DFT results

We ran r²SCAN+rVV10 on TiV$_2$O$_4$(0 1 0) [Cmmm, #65] and found that its E$_{surf}$ is 1.5 J/m^2.